Calculated properties

β-Si3N4, P(N), N site in a shell of 3 Si, mean radius 1.74 Å, charge states +1 and 0 with net moments of 1 μB and 0 μB respectively, the +1 state being metastable
functional: HSE06
remark: one charge is never the lowest (negative U); such values missed their lab check
relaxation energy (charge 0, from the geometry of charge +1): 1.10 eV

zinc-blende Si0.5Ge0.5, Tc(Si), ordered compound, not a random alloy, M_tot(q = +1) = 2 μB, M_tot(q = 0) = 1 μB
functional: r²SCAN
remark: one charge would lose its carrier to a band; such values missed their lab check
relaxation energy (charge +1, from the geometry of charge 0): 0.05 eV
Huang Rhys factor (charge +1, from the geometry of charge 0): 2.3
effective phonon energy (charge +1, along the +1/0 configuration coordinate): 23 meV
relaxation energy (charge 0, from the geometry of charge +1): 0.06 eV
Huang Rhys factor (charge 0, from the geometry of charge +1): 2.3
effective phonon energy (charge 0, along the +1/0 configuration coordinate): 25 meV

c-Si, Al(i), spin-polarized, total moment 1 μB at charge state +2 and 0 μB at charge state +1
functional: HISS
remark: such values missed their lab check
relaxation energy (charge +2, from the geometry of charge +1): 0.01 eV
Huang Rhys factor (charge +2, from the geometry of charge +1): 0.31
effective phonon energy (charge +2, along the +2/+1 configuration coordinate): 35 meV
relaxation energy (charge +1, from the geometry of charge +2): 0.01 eV
Huang Rhys factor (charge +1, from the geometry of charge +2): 0.30
effective phonon energy (charge +1, along the +2/+1 configuration coordinate): 35 meV

monoclinic HfO2 (P2_1/c), Vac(Hf), total magnetization (μB): 0 for q = -2, 1 for q = -3, metastable minimum for q = -3
functional: r²SCAN
remark: one charge is never the lowest (negative U); from an extrapolated curve; such values missed their lab check
relaxation energy (charge -2, from the geometry of charge -3): 1.99 eV
relaxation energy (charge -3, from the geometry of charge -2): 4.15 eV

A-type La2O3, Vac(O), on O bonded to 6 La at 2.73 Å on average, magnetization 0 μB per cell at charge 0 and 1 μB per cell at charge -1
functional: r²SCAN
remark: one charge is never the lowest (negative U); one charge would lose its carrier to a band; such values missed their lab check
relaxation energy (charge 0, from the geometry of charge -1): 0.84 eV
Huang Rhys factor (charge 0, from the geometry of charge -1): 23
effective phonon energy (charge 0, along the 0/-1 configuration coordinate): 29 meV
effective phonon energy (charge -1, along the 0/-1 configuration coordinate): 24 meV

HfZrO4 (Pc), W on Hf's site, net spin 3 μB at charge -1 and 2 μB at charge -2
functional: HISS
remark: one charge is never the lowest (negative U); from an extrapolated curve; such values missed their lab check
relaxation energy (charge -2, from the geometry of charge -1): 1.07 eV
Huang Rhys factor (charge -2, from the geometry of charge -1): 33

InGaZnO4 (P2/m), Ir(Ga), no cation disorder, net spin moment per supercell 1 μB in charge state +3 and 0 μB in charge state +2
functional: HSE06
remark: such values missed their lab check
relaxation energy (charge +3, from the geometry of charge +2): 0.74 eV
Huang Rhys factor (charge +3, from the geometry of charge +2): 19
effective phonon energy (charge +3, along the +3/+2 configuration coordinate): 32 meV
relaxation energy (charge +2, from the geometry of charge +3): 0.84 eV
Huang Rhys factor (charge +2, from the geometry of charge +3): 21
effective phonon energy (charge +2, along the +3/+2 configuration coordinate): 33 meV

alpha-Al2O3 (R-3c), Ru(i), total magnetization (μB): 1 for q = +3, 0 for q = +2, metastable minimum for q = +3
functional: r²SCAN
remark: such values missed their lab check
relaxation energy (charge +3, from the geometry of charge +2): 1.03 eV
Huang Rhys factor (charge +3, from the geometry of charge +2): 12
effective phonon energy (charge +3, along the +3/+2 configuration coordinate): 78 meV
relaxation energy (charge +2, from the geometry of charge +3): 1.06 eV
Huang Rhys factor (charge +2, from the geometry of charge +3): 12
effective phonon energy (charge +2, along the +3/+2 configuration coordinate): 79 meV

α-quartz SiO2, As(Si)-H(i) complex, total magnetization (μB): 1 for q = +1, 0 for q = 0, metastable minimum for q = +1
functional: r²SCAN
remark: it has rearranged away from the named sites; one charge is never the lowest (negative U); from an extrapolated curve; such values missed their lab check
relaxation energy (charge +1, from the geometry of charge 0): 0.98 eV
Huang Rhys factor (charge +1, from the geometry of charge 0): 19

diamond-cubic Ge, Ni(Ge), spin-polarized, total moment 1 μB at charge state -1 and 2 μB at charge state -2
functional: DD-r2SCAN
remark: the spin is unsure; such values missed their lab check
relaxation energy (charge -1, from the geometry of charge -2): 0.05 eV
Huang Rhys factor (charge -1, from the geometry of charge -2): 4.4
effective phonon energy (charge -1, along the -1/-2 configuration coordinate): 11 meV
relaxation energy (charge -2, from the geometry of charge -1): 0.06 eV
Huang Rhys factor (charge -2, from the geometry of charge -1): 5.1
effective phonon energy (charge -2, along the -1/-2 configuration coordinate): 12 meV

4H-SiC (P6_3mc), B(Si)-Vac(Si) complex, hh configuration (hexagonal Si site + hexagonal Si site), total magnetic moment 2 μB for q = -1 and 3 μB for q = -2, metastable configuration for q = -1
functional: r²SCAN
remark: may be a broken-symmetry spin state; the spin is unsure; the pair isn't bound at some charges; such values missed their lab check
relaxation energy (charge -1, from the geometry of charge -2): 0.21 eV
Huang Rhys factor (charge -1, from the geometry of charge -2): 2.9
effective phonon energy (charge -1, along the -1/-2 configuration coordinate): 56 meV
relaxation energy (charge -2, from the geometry of charge -1): 0.21 eV
Huang Rhys factor (charge -2, from the geometry of charge -1): 2.9
effective phonon energy (charge -2, along the -1/-2 configuration coordinate): 56 meV

m-ZrO2, S(O), O site in a shell of 3 Zr, mean radius 2.09 Å, charge states +6 and +5 with net moments of 0 μB and 1 μB respectively, the +5 state being metastable
functional: DD-r2SCAN
remark: it has rearranged away from the named sites; one charge is never the lowest (negative U); an unsure charge correction; from an extrapolated curve; such values missed their lab check
relaxation energy (charge +5, from the geometry of charge +6): 0.85 eV
Huang Rhys factor (charge +5, from the geometry of charge +6): 18

hafnon (HfSiO4), P(Si), spin-polarized, total moment 1 μB at charge state 0 and 0 μB at charge state -1
functional: DD-r2SCAN
remark: one charge is never the lowest (negative U); it has rearranged away from the named sites; such values missed their lab check
relaxation energy (charge 0, from the geometry of charge -1): 3.18 eV
relaxation energy (charge -1, from the geometry of charge 0): 2.51 eV

wurtzite AlN, Vac(N), spin-polarized, total moment 0 μB at charge state -1 and 1 μB at charge state -2
functional: DD-r2SCAN
remark: the spin is unsure; a lower electronic state was found; such values missed their lab check
relaxation energy (charge -1, from the geometry of charge -2): 1.08 eV
Huang Rhys factor (charge -1, from the geometry of charge -2): 25
effective phonon energy (charge -1, along the -1/-2 configuration coordinate): 39 meV
relaxation energy (charge -2, from the geometry of charge -1): 1.07 eV
Huang Rhys factor (charge -2, from the geometry of charge -1): 25
effective phonon energy (charge -2, along the -1/-2 configuration coordinate): 37 meV

wurtzite ZnO (P63mc), Pd on Zn's site, net spin 2 μB at charge +2 and 3 μB at charge +1
functional: HSE06
remark: a lower electronic state was found; such values missed their lab check
relaxation energy (charge +1, from the geometry of charge +2): 1.66 eV

zinc-blende GaAs, Ir(i), total magnetization (μB): 2 for q = +1, 1 for q = 0, metastable minimum for q = +1
functional: r²SCAN
remark: the spin is unsure; from an extrapolated curve; such values missed their lab check
relaxation energy (charge +1, from the geometry of charge 0): 0.26 eV
Huang Rhys factor (charge +1, from the geometry of charge 0): 28